First-principles data

r²SCAN run on ZrNi4As2(211) surface (space group P42/mnm, No. 136) finished: work function = 4.51 eV
r²SCAN run on LaAg3Ni4O12 (space group Im-3) finished: energy of formation = -1.10 eV/atom
RPBE run on CrNi4 (space group I4/m, No. 87), compare: elements finished: volume in RPBE = 11.31 Å³ per atom, formation energy in RPBE = -0.002 eV per atom, largest moment on an atom in RPBE = 1.59 μB
r²SCAN run on Sr3Y2O6 (space group I4/mmm) finished: energy of formation = -3.21 eV/atom
r²SCAN run on double perovskite barium ferromolybdate finished: shear modulus = 83 GPa, Young's modulus = 213 GPa
r²SCAN run on ordered Mg0.5Hg0.5SiP2 (space group I-4, No. 82) finished: energy of formation = -0.33 eV/atom
r²SCAN run on ScNi2(100) surface (space group Fd-3m, No. 227), spin-restricted finished: surface energy = 2.04 J/m2
r²SCAN run on BaZrN2 (space group P4/nmm, No. 129) finished: density = 5.83 g/cm³, energy above competing phases = -136 meV/atom, cohesive energy = 5.86 eV/atom
r²SCAN run on cubic rubidium germanium triiodide finished: density = 4.34 g/cm³, energy above competing phases = 37 meV/atom, cohesive energy = 2.54 eV/atom
r²SCAN run on thortveitite-type scandium digermanate finished: energy of formation = -2.76 eV/atom
r²SCAN run on disodium selenide (Na2Se) (space group P63/mmc, No. 194) finished: shear modulus = 10 GPa, Young's modulus = 27 GPa
r²SCAN run on TaV5C3 (space group C2/m), (10-1) surface finished: surface energy = 3.06 J/m2